β-silicon carbide, Ir_C; r2SCAN with HSE06 band edges; maximum stable charge state, q_max: 1 e; minimum stable charge state: 0.00 e